DFT results

[HSE06] zincblende silicon carbide, complex formed by an oxygen atom occupying a carbon lattice site and a vacant silicon site, in its lowest form at each charge (remark: the spin is unsure; a charge isn't stable at this strain; not checked against measurements): charge transition level ε(0/-1) relative to the VBM at -2% biaxial strain in the (001) plane, most favorable defect orientation = 2.056 eV, charge transition level ε(0/-1) relative to the VBM at +2% biaxial strain in the (001) plane, most favorable defect orientation = 1.944 eV, (0/-1) charge transition level above the VBM at +1% strain under uniaxial stress along [110], most favorable defect orientation = 2.144 eV